{"formula": "Ba2ZnIn", "sg": "I4/mmm", "xc": "r²SCAN", "incompressibility [GPa]": 24}
{"formula": "RbCaVI4Cl2", "sg": "C2", "xc": "PET-OMat-S (machine-learned potential)", "incompressibility [GPa]": 11}
{"formula": "Cs2Tl3I5", "sg": "C2/m", "xc": "PET-MAD-S 1.6+D3(BJ) (machine-learned potential)", "incompressibility [GPa]": 12}
{"formula": "Pb2Sn2S2TeSe", "sg": "C2/m", "xc": "PET-OMat-S (machine-learned potential)", "incompressibility [GPa]": 31}
{"formula": "HfPd5Cu2", "sg": "I4/mmm", "xc": "PET-OMat-S (machine-learned potential)", "incompressibility [GPa]": 162}
{"formula": "ordered HgSe0.4Te0.6", "sg": "Imm2", "xc": "MACE-MPA-0 (machine-learned potential)", "incompressibility [GPa]": 37}
{"formula": "MgSc2Zn", "sg": "P4/mmm", "xc": "PET-OMAD-S (machine-learned potential)", "incompressibility [GPa]": 56}
{"formula": "ordered NaBr0.2I0.8", "sg": "I4/mmm", "xc": "PET-MAD-S 1.6 (machine-learned potential)", "incompressibility [GPa]": 19}
{"formula": "Na2MnBr2Cl2", "sg": "Pmm2", "xc": "PBEsol", "incompressibility [GPa]": 18}
{"formula": "In2Al4P5As", "sg": "P3m1", "xc": "BEEF-vdW", "incompressibility [GPa]": 71}
{"formula": "LaAuO", "sg": "P4/nmm", "xc": "MACE-MPA-0+D3(BJ) (machine-learned potential)", "incompressibility [GPa]": 102}
{"formula": "ordered LuAl0.75Ga0.25C", "sg": "Cm", "xc": "PBEsol", "incompressibility [GPa]": 114}